Simulation summary

## monoclinic InGa<sub>2</sub>AlSb<sub>2</sub>As<sub>2</sub> [Cm, #8]
DFT (LDA) results
ΔE<sub>mix</sub> vs. Cm InGa<sub>2</sub>AlSb<sub>4</sub> and Cm InGa<sub>2</sub>AlAs<sub>4</sub>: 11.30 meV atom⁻¹